{"formula": "W(C2H5)Cl4 adsorbed on W(110)", "xc": "rev-vdW-DF2", "remark": "some starts fell apart, so it may be short-lived", "shortest bond from adsorbate W to surface W [Å]": 2.62, "shortest bond from adsorbate Cl to surface W [Å]": 2.46, "W-C bond length within the adsorbate [Å]": 2.23, "C-C bond length within the adsorbate [Å]": 1.53, "longest W-Cl bond length within the adsorbate [Å]": 2.66}